Calculated properties

rhombohedral K3Na3(BO3)2 [No. 167] / r2SCAN0 / magnetization M: 0.00 μB per atom
cubic perovskite BaTiO3 / r2SCAN / magnetization M: 0.00 μB per atom
BaPdAl [P213] / r2SCAN / magnetization M: 0.00 μB per atom
Bi2Be3S6 [I-43m] / r2SCAN+rVV10 / magnetization M: 0.00 μB per atom